hafnon (hafnium silicate), Ti on the Hf site paired with P on the Si site, charge -3, spin 1, about C1 symmetry, nucleus: O with 1 Si at 1.60 Å, 1 Ti at 2.10 Å and 1 Hf at 2.13 Å, 2.1 Å from the atom with the most spin; r2SCAN on HSE06 geometries (remark: in a test radical the isotropic part was over 25% off the all-electron value); isotropic ¹⁷O hyperfine constant A_iso: 2.61 MHz; anisotropic ¹⁷O hyperfine coupling constant b (A∥ = a + 2b): -0.04 MHz
RuAl (Pm-3m), antisite disorder, long-range order parameter 0.00, where 1 is ordered and 0 random, begun with parallel moments; GGA-PBEsol (remark: a cell changed shape, which a film might not allow; it may no longer have this structure; relaxed without spin); typical nearest-neighbour Al–Al separation: 2.63 Å; typical interatomic distance from aluminum to the closest ruthenium atom: 2.53 Å; typical nearest-neighbour Ru–Ru separation: 2.64 Å
BaF2(111), reaction Ba(NMe2)* + F* + HNMe2(g) → Ba(NMe2)2* + HF(g) at a top Ba atom (originally bonded to 7 F), 1.48 nm² cell; rev-vdW-DF2//r2SCAN+rVV10 (remark: not checked against measurements); reaction energy of ligand uptake: 2.16 eV
Cu (copper) (Fm-3m), Co-Cl pair (Co on Cu's site and Cl on Cu's site), 108-site supercell, 4.39 Å apart, on lattice sites 4.37 Å apart, sharing 2 host neighbours; r²SCAN; change in relaxation volume upon pair formation: -0.1 Å3; maximum displacement d_max of the host atoms: 0.09 Å; Bader charge on Co: 0.20 e; nearest Co–Cu separation: 2.50 Å; displacement of Co from the ideal lattice site: 0.01 Å; Bader charge on Cl: -0.61 e
wurtzite GaN (P63mc), Zn on Ga's site next to a vacancy of Ga, charge -1, spin 3/2, about C1 symmetry, nucleus: Ga with 4 N at 1.90 to 1.97 Å, 1.9 Å from the atom with the most spin; PBEsol on HSE06 geometries (remark: the isotropic part lacks core polarization); ⁶⁹Ga isotropic hyperfine coupling: -31.8 MHz; axial hyperfine coupling constant b of ⁶⁹Ga (with A∥ = a + 2b): 0.48 MHz
amorphous InGaZnO4, O atom (bonded to 2 Ga and 1 Zn; 2.49 Å from the defect) at an O vacancy with one H 2.4 Å away (charge -1; as H on metal; the missing O was bonded to 3 In and 1 Ga; the metals nearest to the vacant site are Ga at 1.4 Å, In at 1.9 Å, In at 2.1 Å, In at 2.5 Å and Ga at 3.4 Å); HSE06 on r2SCAN geometries (remark: such values missed their lab check; a learned potential made the glass; it may ionize in a larger cell; metals trap two of the electrons, and in HSE06 such forms are almost never as stable as charge +1); ¹⁷O QCC (C_Q): 5.72 MHz
bare (010) β-Ga2O3, surface Ga atom (bonded to 4 O; 0.5 Å below the adsorbate-free surface's top heavy atom) beside reacted BCl3 (split into BCl2 (on Ga and O) and Cl (on Ga)), coverage 0.73 per nm²; r2SCAN ΔSCF on r2SCAN+rVV10 geometries (remark: its lab check passed, but had no case like this; the surface is metastable, as it has a lower form; other products may be lower); Ga 2p3/2 BE shift from the substrate signal: 0.88 eV; Ga 2p3/2 CLS in the initial-state approximation, relative to the substrate peak: 0.95 eV; final-state relaxation term in BE(Ga 2p3/2) − BE(substrate Ga 2p3/2): -0.07 eV
gas-phase dissociation MoCl4(thf)2 → MoCl4(thf) + THF, thf: tetrahydrofuran; B2GP-PLYP-D3(BJ)//ωB97X-D3(BJ) (remark: not checked against measurements); D_0: 0.83 eV
gas-phase dissociative ionization e⁻ + MoO2(NH2)(iPr-amd) → MoO2(iPr-amd) + NH2⁺ + 2 e⁻, iPr-amd: N,N'-diisopropylacetamidinato; ωB97M-V//ωB97X-D3(BJ) (remark: not checked against measurements); 0 K thermochemical threshold energy: 13.78 eV
the reaction BH2N(C(CH3)(NCH3))(CH3)* → BHN(C(CH3)(NCH3))(CH3)* + H* on Rh(111); harmonic transition-state theory on optB88-vdW//rev-vdW-DF2 (remark: the same calculation in rev-vdW-DF2 missed its lab check on barriers; a lower, chelated state may have been missed); log10 of the forward rate constant in s⁻¹ at 200 °C: 13.0; log10 of the forward rate constant in s⁻¹ at 300 °C: 13.1; log10 of the forward rate constant in s⁻¹ at 400 °C: 13.1
the reaction MoF5* + H* → MoF4* + HF* on Mo(110) precovered with 10.7 H per nm², 1.12 nm² cell; RPBE//rev-vdW-DF2 (remark: an adsorbed state may be short-lived; only an estimate, as no saddle converged); barrier height from the separately adsorbed reactants: 1.67 eV
reconstructed SrO-terminated tetragonal SrTiO3(001) after hydroxylation, with bridging OH on two Sr and lattice OH, in which 3.3 OH per nm² have been replaced by Br, reaction OH(surface) + 1/2 Br2(g) → Br(surface) + 1/2 O2(g) + 1/2 H2(g), 1.21 nm² cell; rev-vdW-DF2//r2SCAN+rVV10 (remark: not checked against measurements); average ΔE of reaction over the coverage range from zero to the present coverage: 1.03 eV
amorphous In-Zn oxide (In:Zn = 1:3), Zn atom (bonded to 4 O; 3.30 Å from the defect) at interstitial H (charge -1; as a hydroxyl; nearest metals Zn at 2.4 Å, Zn at 2.9 Å, In at 2.9 Å, Zn at 2.9 Å and In at 3.0 Å); r²SCAN (remark: such values missed their lab check; a learned potential made the glass; it may ionize in a larger cell; metals trap two of the electrons, and in HSE06 such forms are almost never as stable as charge +1; includes a lasting rearrangement of the glass); electric quadrupole interaction constant C_Q(⁶⁷Zn): 36.8 MHz; ηQ: 0.45
first transition state in the aqueous cleavage of the Si-O bond of Si(OSiH3)3-OH (a cluster model of SiO2) by water (helped by F⁻), 3 further explicit waters, etchant at 1 mol/L, associative path; at this point: Si-O forms and 2 H transfers; B3LYP-D4/C-PCM; interatomic distance r(Si-O) for the bond to the departing group: 1.677 Å; unsigned wavenumber of the imaginary mode: 630 cm^-1; internuclear distance of the nascent Si–O bond: 1.850 Å; angle between the forming bond and the leaving-group bond: 91 deg
N vacancy near the SiO2/polar-Al0.25Ga0.75N interfaces, 3.2 Å into the Al0.25Ga0.75N from interface 2, the N face, (000-1), of Al0.25Ga0.75N against SiO2, at a site bonded to 2 Al + 2 Ga; HSE06 (remark: one site in one model; includes a wider rearrangement of the stack; this method missed its lab check); optical (vertical) defect level for charge +3 → +2, referenced to the valence band edge of Al0.25Ga0.75N: 2.33 eV; lattice relaxation energy following the vertical +3 → +2 transition: 1.07 eV; optical (vertical) defect level for charge +2 → +3, referenced to the valence band edge of Al0.25Ga0.75N: 0.22 eV; lattice relaxation energy following the vertical +2 → +3 transition: 1.04 eV; ΔQ (+3/+2): 3.4 amu^½ Å
H interstitial in amorphous In-Sn-Zn-O (In:Sn:Zn = 1:1:1); r²SCAN (remark: a learned potential made the glass; probably too shallow; leaves out levels buried in the valence band); scatter (standard deviation) over sites of the occupied Kohn-Sham level of H, q = -1: 0.18 eV
MgZn3Se4 (P-43m), Bi on Zn's site, an ordered alloy; HSE06 (remark: a lower state may be missing); PL band width W(300 K) for hole capture by the 0 state: 0.49 eV
hexagonal lanthanum oxide (P-3m1), interstitial H atom paired with Ge on the La site, charge +2, C1 symmetry, local vibrational mode: the 2nd highest of 3 found about its light atoms, a bend or wag of H across its bond to O; r²SCAN; harmonic wavenumber ν̃: 840 cm^-1; harmonic frequency with the defect's H replaced by D: 606 cm^-1
the reaction Ir(hfac)(CO)2(g) + NH3(g) → Ir(s) + 2 CF3CHO(g) + HCN(g) + 2 CO(g) + 1/2 H2(g), hfac: hexafluoroacetylacetonate; ωB97M(2) with measured sublimation enthalpies (remark: the same calculation in ωB97M-V missed its lab check); 298 K reaction enthalpy: 3.66 eV
interstitial Rh in amorphous ZrO2, charge 0, mean over cells; HSE06 on r2SCAN geometries (remark: not checked against measurements; a learned potential made the glass); energy barrier to migrate 10 Å from the most stable site: 2.18 eV
α-cristobalite SiO2(101) with 4.9 single silanols per nm², C atom (in C12H30HfN3; bonded to 2 H, N and C; one of 6 alike) of the adsorbed product of the step O-H* + Hf(NEt2)4 → O-Hf(NEt2)3* + HNEt2, coverage 0.61 per nm²; PBEsol ΔSCF on r2SCAN+rVV10 geometries (remark: not checked against measurements; the product may have lower forms); core-level C 1s binding-energy shift (relative to C bonded to 2 H, N and C in gaseous Hf(NEt2)4, a mean over 8 such atoms): -0.18 eV
amorphous HfF4, ligand transfer F* + SiBr4 → Br* + SiFBr3, which hands Br to a top Hf atom (originally bonded to 6 F), 1.39 nm² cell; transition-state theory on r2SCAN+rVV10 (remark: this method missed its lab check on barriers; one site of one small amorphous model); log10 of the reaction rate per free site (s⁻¹) from the gas at 1 Torr and 150 °C: -2.8; log10 of the reaction rate per free site (s⁻¹) from the gas at 1 Torr and 250 °C: -2.3; log10 of the reaction rate per free site (s⁻¹) from the gas at 1 Torr and 350 °C: -2.0; log10 of the first-order rate constant in s⁻¹ for reaction of the adsorbed reactant at 150 °C: 2.5; log10 of the first-order rate constant in s⁻¹ for reaction of the adsorbed reactant at 250 °C: 4.3; log10 of the first-order rate constant in s⁻¹ for reaction of the adsorbed reactant at 350 °C: 5.5
fully OH-capped Si(111) (1:1 ratio of OH to top-layer Si), etch step (*Si)3Si(OH) + HF(g) + HF(g) → (*Si)3SiF + HF(g) + H2O(g) (HF replacing OH, with a second HF as the proton's relay), 1.15 nm² cell; HSE06-D3(BJ)//r2SCAN+rVV10 (remark: its k-points omit Γ, so the gap may be too wide); lowest unoccupied energy level of the slab relative to vacuum after the reaction step and removal of any gaseous product: -3.38 eV
Rh(CO)4 + HF abstraction channel of the gas-phase F + RhH(CO)4 reaction; ωB97X-D3(BJ); Hirshfeld charge q(Rh) in the first product: 0.12 e; length of the newly formed F–H bond in the second product: 0.93 Å; second-product Mayer bond order for the newly created F–H bond: 0.97; Hirshfeld atomic charge of F in the second reaction product: -0.22 e